| crystal | symmetry | case | observed | method | remark | result |
|---|---|---|---|---|---|---|
| Cs2RbNbOF5 | I4mm | Ta substituting for Nb, 1 in 4 | - | HSEsol | doubtful: a missing or small moment may come from starting with too little spin, or none | D(E) averaged from about 0.4 eV below to about 0.4 eV above E_F 0.274 states/eV per atom |
| Ir1 La3 Ni2 Sn3 | P31m | neutral vacancy on the Sn sublattice (VSn), 27-atom supercell | - | r²SCAN | - | D(E) averaged from about 0.4 eV below to about 0.4 eV above E_F 0.538 states/eV per atom |
| epsilon-Fe2N-type ditungsten carbide | - | Mg-for-W substitution (MgW), substitution level 1/18 | - | r2SCAN+D3(BJ)-ATM | - | substitutional energy -0.07 eV |
| Co5 Ni1 Ru1 | R3m | - | - | GGA-PBEsol | - | lowest ω_opt(Γ) (< 0 if imaginary) 69.48 cm-1 |
| As2 In6 N1 P3 | Cm | - | - | GGA-PBEsol | - | Voigt–Reuss–Hill shear modulus 28.71 GPa; aggregate Young's modulus Y (VRH) 75.36 GPa; Voigt-Reuss-Hill Poisson ratio ν_VRH 0.312; empirical Vickers hardness estimate 4.336 GPa |
| cubic perovskite TlMnCl3 | Pm-3m | In substituting for Mn, 1 in 6 | - | r²SCAN | - | total magnetization of the cell 4 μ_B; maximum atom-resolved spin moment 4.487 μ_B |
| SrRuGe3 | P63/mmc | (10-10) surface, 10.6 Å film | - | rev-vdW-DF2 | - | WF 3.78 eV |
| Be1 Cs1 F3 (001) | P212121 | film thickness 12.9 Å | - | GGA-PBEsol | - | IP 7.16 eV |
| D024 ZrPt3 | P63/mmc | (0001) surface, 20.8 Å film | - | HSE06 | - | WF 4.98 eV |
| Mo1 Ta2 Zn1 | P4/mmm | neutral vacancy on the Zn sublattice (VZn), vs. pure elements, 32 atoms/cell | - | r²SCAN | - | formation energy 2.48 eV |
| Pd1 Pt1 Si1 | P4/nmm | Ga-for-Si substitution (GaSi), substitution level 1/8 | - | GGA-PBEsol | - | D(E) averaged from about 0.4 eV below to about 0.4 eV above E_F 0.149 states/eV per atom |
| ScPtAgIn | - | (110) film, about 12 Å thick, with Li for the outermost Ag | - | r²SCAN | - | WF 3.16 eV |
| Cd3S2Se | P63mc | neutral F interstitial, 36-atom cell, from the pure elements | - | PBEsol+D3(BJ) | doubtful: it includes the strain energy of another functional's geometry | formation energy -1.73 eV |
| SRO | I4/mcm | Sc-for-Ru substitution (ScRu), substitution level 1/8 | - | r²SCAN | - | length of lattice vector a 5.539 Å; unit-cell parameter c 7.989 Å; ⟨d_NN⟩ (dopant site, 6-fold coordination) 2.046 Å; relative change in mean atomic volume 1.016 % |
| CuBiS2 | Fdd2 | (100) surface, 7.6 Å film | bulk CuBiS2 (Pnma): band gap = 1.65 eV (approximate value) | LDA | - | calculated minimum direct band gap 0.904 eV |
| Al5 Cu1 Ir4 (110) | P4/mmm | film thickness 8.4 Å | - | vdW-DF-C09 | - | WF 4.98 eV |